Computed values

Formula	Case	Functional	Remark	¹⁷O NMR quadrupolar coupling parameter C_Q [MHz]
a-In-Zn-O (cation ratio In:Zn = 1:3)	O atom (bonded to 2 In and 2 Zn; 3.12 Å from the defect) at an O vacancy holding one H (charge -1; as H on metal; the missing O was bonded to 1 In and 3 Zn; nearest metals Zn at 1.5 Å, Zn at 1.8 Å, In at 2.0 Å, Zn at 2.5 Å and Zn at 3.1 Å)	LAK on r²SCAN geometries	such values missed their lab check; a learned potential made the glass; it may ionize in a larger cell; metals trap two of the electrons, and in HSE06 such forms are almost never as stable as charge +1	1.76